crystal, symmetry, system, functional, surface energy σ [J/m^2]
(100)-oriented Na3NbSe4 surface, No. 43, -, r2SCAN+rVV10, 0.35
(111)-oriented Pr2PdSn6 surface, No. 65, -, DFT-r2SCAN, 0.87
(001)-oriented Co6Pt2Si surface, No. 63, -, DFT-r2SCAN, 1.81
In8Ge7O24(CO4), No. 6, (110) slab, DFT-r2SCAN, 1.09
(1-10)-oriented SbAs7O20 surface, No. 1, -, r2SCAN+rVV10, 1.12
(10-1)-oriented Co2GeSi surface, No. 4, spin polarisation off, DFT-r2SCAN, 1.69
(112)-oriented Be2AsBr surface, No. 122, -, r2SCAN+rVV10, 0.61
(100)-oriented TaW2Co2NiB3 surface, No. 14, spin polarisation off, DFT-r2SCAN, 3.30